Calculated properties

Calculations on CHOH adsorbed on Ru(0001) precovered with 1.3 PhEt per nm² (1.59 nm² cell, PhEt: ethylbenzene) with rev-vdW-DF2 (remark: an adsorbed state may be short-lived) yield a d_min(C–Ru), adsorbate C to surface Ru of 2.05 Å, a d_min(O–Ru), adsorbate O to surface Ru of 2.25 Å, a length of the C–H bond in the adsorbed state of 1.10 Å, a length of the C–O bond in the adsorbed state of 1.50 Å and a length of the O–H bond in the adsorbed state of 0.98 Å.